Simulation summary

Calculations on rhombohedral ScSiO (space group No. 166) (with the lattice vectors of YSiO) with GW (G0W0@r2SCAN) yield a strong optical absorption onset E_onset at 10 μm⁻¹ of 1.833 eV, a reflectance (589 nm) of 37.29 %, an index of refraction n for 589 nm light of 3.826, an extinction coefficient at 589 nm of 1.055, an index of refraction n for 193 nm light of 1.647 and an extinction coefficient at 193 nm of 1.794.
With DFT (PBEsol), we obtain for monoclinic Ag₂CdSiS₂Se₂ (space group No. 5) (-0.8% (001) biaxial strain) a strong optical absorption onset E_onset at 10 μm⁻¹ of 2.266 eV, a reflectance (589 nm) of 27.54 %, an index of refraction n for 589 nm light of 3.161, an extinction coefficient at 589 nm of 0.367, an index of refraction n for 193 nm light of 2.093 and an extinction coefficient at 193 nm of 1.819.
Calculations on monoclinic Lu₂TaNbO₈ (space group No. 3) (with the lattice vectors of Gd₂TaNbO₈) with DFT (PBEsol) yield a strong optical absorption onset E_onset at 10 μm⁻¹ of 4.137 eV, a reflectance (589 nm) of 17.00 %, an index of refraction n for 589 nm light of 2.403, an extinction coefficient at 589 nm of 0.000, an index of refraction n for 193 nm light of 2.386 and an extinction coefficient at 193 nm of 0.957.
Calculations on In3Al2As5 (space group R3m) with DFT (r2SCAN) yield a strong optical absorption onset E_onset at 10 μm⁻¹ of 2.273 eV, a reflectance (589 nm) of 33.86 %, an index of refraction n for 589 nm light of 3.753, an extinction coefficient at 589 nm of 0.326, an index of refraction n for 193 nm light of 1.283 and an extinction coefficient at 193 nm of 2.583.
With hybrid DFT (HSE06), we obtain for 4H-germanium (+1.5% shear deformation between [11-20] and [1-100]) a strong optical absorption onset E_onset at 10 μm⁻¹ of 2.026 eV, an extinction coefficient at 589 nm of 0.593, an index of refraction n for 193 nm light of 1.186 and an extinction coefficient at 193 nm of 2.882. Experiment gives unstrained Ge (diamond, Fd-3m) a refractive index of 4 (298 K).
With DFT (r2SCAN), we obtain for orthorhombic ScCuO₃ (space group No. 57) a strong optical absorption onset E_onset at 10 μm⁻¹ of 1.730 eV, a reflectance (589 nm) of 40.12 %, an index of refraction n for 589 nm light of 3.426, an extinction coefficient at 589 nm of 1.816, an index of refraction n for 193 nm light of 2.204 and an extinction coefficient at 193 nm of 0.949.
Calculations on orthorhombic BaGa₄O₇ (space group No. 31) with SG4 yield a strong optical absorption onset E_onset at 10 μm⁻¹ of 3.980 eV, a reflectance (589 nm) of 10.80 %, an index of refraction n for 589 nm light of 1.979, an extinction coefficient at 589 nm of 0.000, an index of refraction n for 193 nm light of 2.096 and an extinction coefficient at 193 nm of 0.606.
With r2SCAN+rVV10, we obtain for molybdenum(VI) oxide-II (-0.5% (001) biaxial strain) a strong optical absorption onset E_onset at 10 μm⁻¹ of 3.379 eV, a reflectance (589 nm) of 20.59 %, an index of refraction n for 589 nm light of 2.662, an extinction coefficient at 589 nm of 0.000, an index of refraction n for 193 nm light of 1.573 and an extinction coefficient at 193 nm of 1.320. As measured, unstrained MoO3 (Pnma) has a refractive index of 2.3.
Calculations on triclinic BaNa₂SiS₃Se (space group No. 1) with DFT (PBEsol) (remark: doubtful: it relaxed to a cell whose proportions differ from the given one's by over 8%) yield a strong optical absorption onset E_onset at 10 μm⁻¹ of 3.612 eV, a reflectance (589 nm) of 17.93 %, an index of refraction n for 589 nm light of 2.469, an extinction coefficient at 589 nm of 0.000, an index of refraction n for 193 nm light of 2.279 and an extinction coefficient at 193 nm of 1.878.
Calculations on rhombohedral Al₆PAs₅ (space group No. 146) with DFT (PBEsol) yield a strong optical absorption onset E_onset at 10 μm⁻¹ of 2.775 eV, a reflectance (589 nm) of 33.08 %, an index of refraction n for 589 nm light of 3.707, an extinction coefficient at 589 nm of 0.031, an index of refraction n for 193 nm light of 1.167 and an extinction coefficient at 193 nm of 2.585.
With DFT (r2SCAN), we obtain for triclinic Cd₃GeO₄ (space group No. 1) a strong optical absorption onset E_onset at 10 μm⁻¹ of 2.694 eV, a reflectance (589 nm) of 18.72 %, an index of refraction n for 589 nm light of 2.500, an extinction coefficient at 589 nm of 0.231, an index of refraction n for 193 nm light of 1.534 and an extinction coefficient at 193 nm of 0.646.
With hybrid DFT (HSE06), we obtain for Ge2Sn2S3Te (space group Cm) a strong optical absorption onset E_onset at 10 μm⁻¹ of 0.600 eV, a reflectance (589 nm) of 60.34 %, an index of refraction n for 589 nm light of 5.642, an extinction coefficient at 589 nm of 3.577, an index of refraction n for 193 nm light of 1.163 and an extinction coefficient at 193 nm of 2.075.
Calculations on cubic lanthanum gallate with hybrid DFT (HSE06) yield a strong optical absorption onset E_onset at 10 μm⁻¹ of 5.551 eV, a reflectance (589 nm) of 12.83 %, an index of refraction n for 589 nm light of 2.116, an extinction coefficient at 589 nm of 0.000, an index of refraction n for 193 nm light of 2.820 and an extinction coefficient at 193 nm of 0.798.
Calculations on ZrTeF2 (space group Pmmn) with DFT (r2SCAN) yield a strong optical absorption onset E_onset at 10 μm⁻¹ of 1.990 eV, a reflectance (589 nm) of 38.85 %, an index of refraction n for 589 nm light of 4.184, an extinction coefficient at 589 nm of 0.704, an index of refraction n for 193 nm light of 1.029 and an extinction coefficient at 193 nm of 1.479.
Calculations on orthorhombic Bi₂SeO₆ (space group No. 64) (with the lattice vectors of Bi₂TeO₆) with DFT (r2SCAN) yield a strong optical absorption onset E_onset at 10 μm⁻¹ of 1.989 eV, a reflectance (589 nm) of 24.27 %, an index of refraction n for 589 nm light of 2.827, an extinction coefficient at 589 nm of 0.535, an index of refraction n for 193 nm light of 2.586 and an extinction coefficient at 193 nm of 1.440.
With DFT (PBEsol), we obtain for cubic Zr₄Au₄AlGa₃ (space group No. 215) (uniaxial strain ∥ [001]: +2%) a strong optical absorption onset E_onset at 10 μm⁻¹ of 1.230 eV, a reflectance (589 nm) of 54.09 %, an index of refraction n for 589 nm light of 5.186, an extinction coefficient at 589 nm of 2.631, an index of refraction n for 193 nm light of 1.527 and an extinction coefficient at 193 nm of 2.043.
With GW (G0W0@PBE), we obtain for trigonal HfSn₄S₄Se₆ (space group No. 156) a strong optical absorption onset E_onset at 10 μm⁻¹ of 2.418 eV, a reflectance (589 nm) of 29.80 %, an index of refraction n for 589 nm light of 3.397, an extinction coefficient at 589 nm of 0.152, an index of refraction n for 193 nm light of 2.555 and an extinction coefficient at 193 nm of 2.398.
Calculations on Li5AgO4 (space group C2/m) with DFT (r2SCAN) yield a strong optical absorption onset E_onset at 10 μm⁻¹ of 2.323 eV, a reflectance (589 nm) of 21.86 %, an index of refraction n for 589 nm light of 2.753, an extinction coefficient at 589 nm of 0.078, an index of refraction n for 193 nm light of 1.476 and an extinction coefficient at 193 nm of 0.803.
Calculations on K2Zr2O5 (space group C2/m) with B3LYP yield a strong optical absorption onset E_onset at 10 μm⁻¹ of 6.733 eV, a reflectance (589 nm) of 7.343 %, an index of refraction n for 589 nm light of 1.743, an extinction coefficient at 589 nm of 0.000, an index of refraction n for 193 nm light of 2.221 and an extinction coefficient at 193 nm of 0.040.
With DFT (r2SCAN), we obtain for monoclinic K₂TiBr₄I₂ (space group No. 12) (at 1.5 GPa) a strong optical absorption onset E_onset at 10 μm⁻¹ of 1.632 eV, a reflectance (589 nm) of 19.30 %, an index of refraction n for 589 nm light of 2.076, an extinction coefficient at 589 nm of 0.910, an index of refraction n for 193 nm light of 1.856 and an extinction coefficient at 193 nm of 0.315.
Calculations on orthorhombic Ag₂AsOF₅ (space group No. 44) ((001) in-plane biaxial strain of +2%, no out-of-plane cell relaxation) with DFT (r2SCAN) yield a strong optical absorption onset E_onset at 10 μm⁻¹ of 5.669 eV, a reflectance (589 nm) of 5.276 %, an index of refraction n for 589 nm light of 1.596, an extinction coefficient at 589 nm of 0.027, an index of refraction n for 193 nm light of 1.719 and an extinction coefficient at 193 nm of 0.268.
Calculations on GeH4 (space group P212121) with DFT-LDA yield a strong optical absorption onset E_onset at 10 μm⁻¹ of 5.950 eV, a reflectance (589 nm) of 7.663 %, an index of refraction n for 589 nm light of 1.766, an extinction coefficient at 589 nm of 0.000, an index of refraction n for 193 nm light of 2.979 and an extinction coefficient at 193 nm of 1.059.
With DFT (PBEsol), we obtain for LaYbH2O4 (space group Pm) a strong optical absorption onset E_onset at 10 μm⁻¹ of 4.926 eV, a reflectance (589 nm) of 12.09 %, an index of refraction n for 589 nm light of 2.066, an extinction coefficient at 589 nm of 0.000, an index of refraction n for 193 nm light of 2.329 and an extinction coefficient at 193 nm of 0.864.
Calculations on Y2Se3 (space group P-3m1) (+1.5% shear strain between [1-100] and [0001]) with GW (G0W0@PBEsol) yield a strong optical absorption onset E_onset at 10 μm⁻¹ of 2.881 eV, a reflectance (589 nm) of 26.78 %, an index of refraction n for 589 nm light of 3.145, an extinction coefficient at 589 nm of 0.000, an index of refraction n for 193 nm light of 2.179 and an extinction coefficient at 193 nm of 2.187.
Calculations on MgRuO4 (space group I41/amd) with DFT (PBEsol) yield a strong optical absorption onset E_onset at 10 μm⁻¹ of 0.647 eV, a reflectance (589 nm) of 19.19 %, an index of refraction n for 589 nm light of 2.487, an extinction coefficient at 589 nm of 0.388, an index of refraction n for 193 nm light of 1.658 and an extinction coefficient at 193 nm of 1.256.
Calculations on Sr3PbHf2O9 (space group P-3m1) with HSEsol yield a strong optical absorption onset E_onset at 10 μm⁻¹ of 5.238 eV, a reflectance (589 nm) of 10.99 %, an index of refraction n for 589 nm light of 1.992, an extinction coefficient at 589 nm of 0.000, an index of refraction n for 193 nm light of 2.292 and an extinction coefficient at 193 nm of 0.188.
With SCAN, we obtain for chalcopyrite magnesium silicon arsenide (+2.25% shear deformation between [100] and [001]) a strong optical absorption onset E_onset at 10 μm⁻¹ of 2.608 eV, a reflectance (589 nm) of 31.38 %, an index of refraction n for 589 nm light of 3.547, an extinction coefficient at 589 nm of 0.013, an index of refraction n for 193 nm light of 1.613 and an extinction coefficient at 193 nm of 2.453.
Calculations on tetragonal CaPb₄Se₅ (space group No. 87) with DFT (r2SCAN) yield a strong optical absorption onset E_onset at 10 μm⁻¹ of 1.840 eV, a reflectance (589 nm) of 42.99 %, an index of refraction n for 589 nm light of 4.701, an extinction coefficient at 589 nm of 0.698, an index of refraction n for 193 nm light of 0.989 and an extinction coefficient at 193 nm of 2.057.
With hybrid DFT (HSE06), we obtain for monoclinic Cu₃AgZn₂Si₂Te₈ (space group No. 5) (+1% (010) biaxial strain) a strong optical absorption onset E_onset at 10 μm⁻¹ of 1.824 eV, a reflectance (589 nm) of 32.55 %, an index of refraction n for 589 nm light of 3.449, an extinction coefficient at 589 nm of 0.813, an index of refraction n for 193 nm light of 1.987 and an extinction coefficient at 193 nm of 2.227.
Calculations on rhombohedral Sr₂BiSbO₆ (space group No. 148) (with the lattice vectors of Ca₂BiSbO₆) with MS2 yield a strong optical absorption onset E_onset at 10 μm⁻¹ of 3.289 eV, a reflectance (589 nm) of 15.90 %, an index of refraction n for 589 nm light of 2.327, an extinction coefficient at 589 nm of 0.000, an index of refraction n for 193 nm light of 2.062 and an extinction coefficient at 193 nm of 0.977.
Calculations on orthorhombic Ag₂CaSiS₄ (space group No. 31) (+3% (001) biaxial strain) with SCAN yield a strong optical absorption onset E_onset at 10 μm⁻¹ of 3.411 eV, a reflectance (589 nm) of 18.71 %, an index of refraction n for 589 nm light of 2.524, an extinction coefficient at 589 nm of 0.000, an index of refraction n for 193 nm light of 2.055 and an extinction coefficient at 193 nm of 1.355.
With AK13, we obtain for Cd4ZnO5 (space group R3m) (at 8 GPa) a strong optical absorption onset E_onset at 10 μm⁻¹ of 2.637 eV, a reflectance (589 nm) of 12.05 %, an index of refraction n for 589 nm light of 1.972, an extinction coefficient at 589 nm of 0.369, an index of refraction n for 193 nm light of 1.806 and an extinction coefficient at 193 nm of 0.487.